Calculated properties

CaSO4 [I-42m, no. 121]
functional: r2SCAN
enthalpy of formation: -2.37 eV per atom
measured: CaSO4 (orthorhombic, Cmcm): formation enthalpy = -1434.1 kJ/mol (298 K)

RbAg2PO4 [I-42m, no. 121]
functional: HSE06
enthalpy of formation: -1.53 eV per atom

Sb2(HPO3)3 [P-1]
functional: r²SCAN+rVV10
enthalpy of formation: -1.64 eV per atom

LiMgF3 [R-3, no. 148]
functional: r2SCAN
enthalpy of formation: -3.54 eV per atom